Computed values

At the SevenNet-0 (machine-learned potential) level, Sr4HfTi3O11 (Pm) shows a cell volume per atom of 13.5 Å³/atom.

At the DFT-HSE06 level, a niobium-for-vanadium substitution (next to 2 Ru and 6 V) in V8Ru (I4/mmm) (1 of 24 replaced) (remark: doubtful: the cells may differ in a second way, such as a distortion that only some of them made, so their differences needn't come from the stated change) shows a substitutional energy of 0.15 eV.

At the SOGGA level, a sheet of In3Ga3STe5 (Cm) (2 layers) (remark: doubtful) shows a VBM depth below vacuum of 4.96 eV.

According to PET-OMAD-S (machine-learned potential), a neutral gallium self-interstitial in AgHg2GaSe4 (I-42m) (32-atom supercell, elemental reference states) has an E_form of 1.00 eV.